DFT results

compound & space group & case & method & result \\
\hline
NaV3Ni2O8 & Cm & - & PBE+U & unit-cell parameter a 10.55 Å; b-axis lattice constant 5.903 Å; length of lattice vector c 6.149 Å; conventional unit cell angle β 124.4 ° \\
In2Ga2SSe3 & - & atomically thin sheet, biaxial strain ε∥ = +2.4% & HSE06@PBE & calculated VBM–CBM gap 1.9 eV \\
CoFePt2Ni4 & Pmmm & -0.8% biaxial strain in the (001) plane & GGA-PBE & electronic DOS in a window of about ±0.2 eV centered on the Fermi energy 1.186 states/eV per atom; spin polarisation near the Fermi level -64.90 %; maximum local spin moment 2.905 μ_B \\
Ga2SeS & - & atomically thin sheet & PET-OMat-S+D3(BJ) (machine-learned potential) & average in-plane Young's modulus Y2D 72.20 N/m \\